First-principles data

[HSE06] cubic diamond (C), B-N pair (B_C–N_C), charge -1, spin 1/2, about Cs symmetry, nucleus: C with 4 C at 1.53 to 1.55 Å, 2.36 Å from the atom with the most spin: smallest-magnitude principal value of the ¹³C hyperfine tensor = 29.9 MHz, ¹³C hyperfine tensor eigenvalue with the second-largest absolute value = 30.2 MHz, ¹³C hyperfine tensor eigenvalue with the largest absolute value = 37.1 MHz, core-polarization correction to the ¹³C Fermi-contact hyperfine coupling = -1.52 MHz
[HSE06] 4H-SiC, Cl-Ga pair (Cl_C–Ga_Si), 4H polytype, charge -1, spin 1/2, on the hexagonal site of C and the hexagonal site of Si, about C1 symmetry, nucleus: C with 4 Si at 1.84 to 1.89 Å, 1.84 Å from the atom with the most spin: smallest-magnitude principal value of the ¹³C hyperfine tensor = 19.3 MHz, ¹³C hyperfine tensor eigenvalue with the second-largest absolute value = 19.6 MHz, ¹³C hyperfine tensor eigenvalue with the largest absolute value = 28.3 MHz, core-polarization correction to the ¹³C Fermi-contact hyperfine coupling = -1.62 MHz
[HSE06] m-HfO₂, C-Zr pair (C_O–Zr_Hf), charge -1, spin 1/2, on the O site with 4 Hf at a mean 2.20 Å, about C1 symmetry, nucleus: C with 3 Hf at 2.15 to 2.27 Å and 1 Zr at 2.18 Å, part of the defect and with the most spin (remark: this charge is never the stable one): smallest-magnitude principal value of the ¹³C hyperfine tensor = -36.6 MHz, ¹³C hyperfine tensor eigenvalue with the second-largest absolute value = -38.4 MHz, ¹³C hyperfine tensor eigenvalue with the largest absolute value = 138 MHz, core-polarization correction to the ¹³C Fermi-contact hyperfine coupling = -68.2 MHz
[HSE06] diamond-cubic Ge, C-H pair (C_Ge–Hᵢ), at the measured lattice, charge 0, spin 1/2, about C3v symmetry, nucleus: C with 1 H at 1.11 Å and 3 Ge at 2.05 to 2.06 Å, part of the defect, 3.28 Å from the atom with the most spin: smallest-magnitude principal value of the ¹³C hyperfine tensor = 76.6 MHz, ¹³C hyperfine tensor eigenvalue with the second-largest absolute value = 76.6 MHz, ¹³C hyperfine tensor eigenvalue with the largest absolute value = 98.8 MHz, core-polarization correction to the ¹³C Fermi-contact hyperfine coupling = -7.06 MHz